formula, symmetry, system, theory, remark, E_form [eV]
Sr2Rh3PdGe4, "P-4m2, No. 115", "neutral Rh vacancy (5-fold site), 30-atom supercell, referenced to the pure elements", PET-OMAD-S (machine-learned potential), -, 1.54
Ir2Ni4In2C, "P4/mmm, No. 123", "neutral C vacancy, 36-atom supercell, referenced to the pure elements", HSE, doubtful: it includes the strain energy of another functional's geometry, 1.19
beta-Mn-type Mo3Co2N, -, "neutral Mo vacancy, 24-atom supercell, referenced to the pure elements", optB88-vdW, doubtful: it includes the strain energy of another functional's geometry, 2.14
monazite-type anhydrous calcium sulfate, -, "neutral O vacancy (site 3 of 4), 24-atom supercell, referenced to the pure elements", GGA-PBEsol, -, 2.83